DFT results

When a C atom (in C2H6In; bonded to 3 H and In; one of 2 alike) of reacted InMe3 (split into C2H6ClIn (with Cl from the slab, with no bond to the surface) and CH3 (on Si)) on Si(100)-(2×1), with one Cl on each dimer atom (coverage 0.85 per nm²) is calculated with HSE06 ΔSCF on r²SCAN+rVV10 geometries (remark: its lab check passed, but had no case like this; other products may be lower), the BE(C 1s) relative to E_vac of the surface prior to adsorption (single-line experimental calibration) is 289.18 eV.